## bare Cu(111) versus amorphous Si2N2O with 1.7 NH2, 3.4 OH and 3.4 NH per nm², initial uptake of tetrakis(tert-butoxo)hafnium with no inhibitor, precursor pressure of 10 Pa
transition-state theory on r²SCAN+rVV10 (no better than guessing on published processes) results
remark: this method missed its lab check on sticking probabilities; first steps on ideal surfaces, not a film's selectivity; one patch of a glass that a learned potential made; the limits are for a further step that takes 1 s or no time; the slab has a lower form; this approach missed its lab check on selectivity
minimum log10 ratio of the uptake rate on Cu(111) to that on Si2N2O at 350 °C: -1.8
upper limit of log10(R_Cu(111)/R_Si2N2O) for uptake at 350 °C: 1.9